{"formula": "Ta3Ti", "sg": "Immm", "case": "start: r²SCAN", "xc": "G₀W₀@r²SCAN", "excited-electron lifetime at 2 eV from one-shot GW [fs]": 4.3, "electron inelastic mean free path λ at 2 eV in the G0W0 approximation [nm]": 2.6, "G0W0 quasiparticle lifetime of holes 2 eV below the Fermi level [fs]": 2.3, "hole IMFP at 2 eV (G0W0) [nm]": 1.0, "electron inelastic mean free path λ at 5 eV in the G0W0 approximation [nm]": 0.5}
{"formula": "Li2Fe3F8", "sg": "P-1", "xc": "r²SCAN+U", "computed lowest direct bandgap [eV]": 3.13}
{"formula": "ReGdBa2O6", "sg": "Fm-3m", "xc": "Meep, on r²SCAN", "contrast of the reticle's dense line/space pattern [%]": 99.8, "reticle-induced offset in best focus between two pitches [nm]": 22.4}
{"formula": "Ba3SeO6", "sg": "R-3", "xc": "r²SCANh", "high-frequency dielectric constant ε∞": 3.78, "lowest optical phonon frequency ω_opt(Γ) [cm^-1]": 57, "highest phonon frequency at Γ with the non-analytical term correction [cm^-1]": 721}
{"formula": "FeSi-type CrSi", "case": "(110) facet, spin-restricted", "xc": "DFT (PBEsol)", "work function Φ [eV]": 5.01, "measured": "CrSi (P213): work function 3.47 eV (298 K)"}
{"formula": "ScY3O6", "sg": "R-3", "xc": "HSE06 hybrid DFT", "phonon thermal conductivity along a at room temperature from the BTE with HSE06 force constants [W/m·K]": 12.59, "κph,b (300 K, HSE06 BTE) [W/m·K]": 12.59, "HSE06 lattice thermal conductivity κ_lat in the c direction at room temperature from the phonon Boltzmann equation [W/m·K]": 11.40, "phonon mean-free-path at a normalised accumulated thermal conductivity of 0.5 at room temperature (Peierls–Boltzmann equation, HSE06) [nm]": 93.3, "isotopically pure mean κL at room temperature (HSE06, BTE) [W/m·K]": 12.20, "relative weight of the four-phonon channel in the scattering of phonons that carry heat, from HSE06-based Boltzmann transport at room temperature [%]": 2.0}
{"formula": "Sc8C3N", "sg": "R-3m", "xc": "r2SCAN meta-GGA", "average volume per atom [Å³ per atom]": 17.2}
{"formula": "Al2Ge4O11", "sg": "P-1", "xc": "r²SCAN+rVV10", "computed lowest direct bandgap [eV]": 3.63}
{"formula": "Si3As4", "sg": "P-43m", "xc": "evGW0", "computed bandgap energy [eV]": 1.13}
{"formula": "B2 ZnMn", "sg": "Pm-3m", "case": "gap: HSE06, wavelength: 365, period: 100, width: 30, height: 200", "xc": "Meep, on r²SCAN", "polarization extinction ratio (PER) of the wire grid at 365 nm [dB]": 59.6, "WGP transmittance at 365 nm [%]": 54}
{"formula": "BrF3", "sg": "Cmc2_1", "case": "(100) facet", "xc": "r²SCAN+rVV10", "surface energy [J m⁻²]": 0.15}
{"formula": "Hf4Os3Ir", "sg": "Im-3m", "xc": "r2SCAN meta-GGA", "formation energy from the elements [eV/atom]": -0.83}
{"formula": "Ta2RuO7F", "sg": "Cmmm", "case": "(010) facet", "xc": "r2SCAN meta-GGA", "surface energy [J m⁻²]": 0.95}
{"formula": "PbCaLi", "sg": "P-6m2", "xc": "the bands' velocities (r²SCAN, with PBEsol's spin-orbit correction)", "plasma frequency (r2SCAN, with any SOC correction) [eV]": 2.15}
{"formula": "AlGaCu2O4", "sg": "P-3m1", "xc": "PBEsol, with HSE06's band energies", "p-type weighted mobility μp(md*/m0)^(3/2) [cm²/Vs]": 850, "ab-plane hole mobility μh for tetragonal, trigonal or hexagonal symmetry [cm²/Vs]": 16}
{"formula": "TiNb3S6", "sg": "P6322", "xc": "Meep, on r²SCAN", "polarization extinction ratio (PER) of the wire grid at 365 nm [dB]": 25.6, "WGP transmittance at 365 nm [%]": 67}
{"formula": "Sc4S3", "sg": "Cmmm", "xc": "r²SCAN with the coupling to phonons", "Sommerfeld coefficient γ (r2SCAN, SOC-corrected where applicable) [mJ/(mol K²)]": 11.28}
{"formula": "gamma-Er2Si2O7", "xc": "r2SCAN meta-GGA", "mass density [g/cm3]": 6.03, "E_hull (compound itself excluded from the hull) [meV per atom]": -23, "measured": "density 5.98 g/cm³ (X-ray density)"}
{"formula": "double perovskite WCaSr2O6", "sg": "P2_1/c", "case": "(010) facet", "xc": "r²SCAN+rVV10", "remark": "perhaps lowered by a distortion", "surface energy [J m⁻²]": 1.30}
{"formula": "AlY3N", "sg": "Pm-3m", "xc": "r2SCAN meta-GGA", "shear modulus μ [GPa]": 72, "modulus of elasticity [GPa]": 172}
{"formula": "Y3HgS", "sg": "Pnma", "case": "(103) surface", "xc": "r2SCAN meta-GGA", "surface energy [J m⁻²]": 1.07}
{"formula": "V2SrO5", "sg": "Pmmn", "xc": "r²SCAN+U", "phonon mean free path at 50% cumulative lattice thermal conductivity at room temperature (BTE, r2SCAN+U) [nm]": 29.3, "4-phonon to total scattering rate ratio τ_4ph⁻¹/τ_tot⁻¹ for heat-carrying modes (phonon BTE, r2SCAN+U, 300 K) [%]": 5.5}
{"formula": "pyrochlore Ti2Lu2O7", "xc": "HSE06 hybrid DFT", "average volume per atom [Å³ per atom]": 11.3}
{"formula": "Ti5Al2N3", "sg": "R-3m", "xc": "r2SCAN meta-GGA", "phonon-limited electrical resistivity at room temperature in the lowest-resistivity direction [uOhm cm]": 35.37}